| compound | symmetry | functional | result |
|---|---|---|---|
| trigonal thallium dysprosium cadmium chloride TlDyCdCl<sub>6</sub> | P-31c, no. 163 | r2SCAN+rVV10 | occupation n_3p per Cl atom 5.5; occupied Cl 3p band center relative to the valence band maximum -1.89 eV |
| TlAgB2Br8 | R-3 | r2SCAN+rVV10 | occupation n_4p per Br atom 5.2; occupied Br 4p band center relative to the valence band maximum -2.15 eV |